First-principles data

* ordered In₀.₅Ga₀.₅P in Pmc2₁, #26: PBEsol+D3(BJ) (remark: doubtful: it includes the strain energy of another functional's geometry) energy of formation -0.22 eV per atom
* NaBiS2 in Fdd2: DFT-PBEsol energy of formation -0.75 eV per atom
* CuInHfO₄ in Imma, #74: MACE-MPA-0 (machine-learned potential) (remark: doubtful: the cells may differ in a second way, such as a distortion that only some of them made, so their differences needn't come from the stated change) energy of formation -2.10 eV per atom
* SnHfPtSe₆, nanosheet: DFT-PBE energy of formation -0.67 eV per atom
* LiBiHfTiO₆ in R3, #146: DFT (LDA) energy of formation -2.93 eV per atom
* ordered Si₀.₅Ge₀.₄Sn₀.₁ in Imm2, #44: DFT (LDA) energy of formation 0.06 eV per atom
* ordered W₀.₆Mo₀.₄ in C2/m, #12: PET-OMat-S (machine-learned potential) energy of formation -0.01 eV per atom
* CuS2 in Pnnm: DFT-PBEsol (remark: doubtful: it includes the strain energy of another functional's geometry) energy of formation -0.18 eV per atom
* MnRuAs in P-62m, #189: DFT-PBE energy of formation -0.17 eV per atom
* Zn₂PI in P3m1, #156: DFT-PBEsol energy of formation -0.32 eV per atom
* CaAs3 in C2/m: DFT-r2SCAN energy of formation -0.68 eV per atom
* TiMoS₄ in Cm, #8, nanosheet, 1 layer: DFT-PBEsol (remark: doubtful: it includes the strain energy of another functional's geometry) energy of formation -1.05 eV per atom
* ordered In₀.₈Al₀.₂P₀.₈As₀.₂ in Cm, #8: PET-OMat-S+D3(BJ) (machine-learned potential) energy of formation -0.25 eV per atom
* tetragonal rutile stannic oxide: DFT-PBE energy of formation -1.64 eV per atom [observed: formation enthalpy = -581 kJ/mol (tetragonal, 293 K)]
* CSiO₄ in P321, #150: DFT-PBE energy of formation -1.64 eV per atom
* Hf2SSe2Te in Cm: PBE+D3(BJ) energy of formation -1.29 eV per atom